Task: estimate the PET-OMat-S (machine-learned potential) result for Ni2 P2 Ti1 (I4/mmm).
Answer: formation energy -0.71 eV per atom

Task: estimate the SevenNet-0 (machine-learned potential) result for Al1 Ca1 Pd1 Si2 (I-4m2).
Answer: formation energy -0.61 eV per atom

Q: What does GGA-PBEsol give for ordered Cd0.25Hg0.75S (P-43m)?
A: The formation energy is -0.28 eV per atom.

Q: What does BEEF-vdW give for RuAu3 (P-6m2)?
A: The formation energy is 0.27 eV per atom.

Q: What does LDA give for Ag1 In1 La1 Sr1 (F-43m)?
A: The formation energy is -0.36 eV per atom.

Task: estimate the LDA result for Ba1 Pd1 Sn1 (P63/mmc).
Answer: formation energy -0.65 eV per atom

Q: What does GGA-PBEsol give for In2GaAlN4 (P3m1)?
A: The formation energy is -0.46 eV per atom.

Task: estimate the r2SCAN+rVV10 result for C1 Hf1 N3 Zr3 (Pm-3m) (remark: doubtful: it includes the strain energy of another functional's geometry).
Answer: formation energy -1.86 eV per atom

Q: What does PET-OMAD-S (machine-learned potential) give for Pd1 Sb3 Zr2 (P-4m2)?
A: The formation energy is -0.66 eV per atom.

Q: What does GGA-PBEsol give for MgSn2 (P-62m)?
A: The formation energy is -0.07 eV per atom.

Q: What does PET-OMAD-S (machine-learned potential) give for BaSrBeAs2 (Cmc21)?
A: The formation energy is -0.88 eV per atom.

Q: What does PET-OMat-S (machine-learned potential) give for Bi1 Cl6 Cs2 Li1 (Fm-3m)?
A: The formation energy is -1.78 eV per atom.

Q: What does PET-OMat-S+D3(BJ) (machine-learned potential) give for Ca6 S5 Se1 (P-62m)?
A: The formation energy is -2.20 eV per atom.

Task: estimate the MS-PBEl result for Pb6 S2 Se5 Zn1 (R3m) (remark: doubtful: it includes the strain energy of another functional's geometry).
Answer: formation energy -0.35 eV per atom

Task: estimate the r2SCAN+rVV10 result for Al1 Ge1 Mo6 (Pm-3).
Answer: formation energy -0.23 eV per atom

Task: estimate the GGA-PBEsol result for B2 Pb1 S3 Se1 (C2).
Answer: formation energy -0.43 eV per atom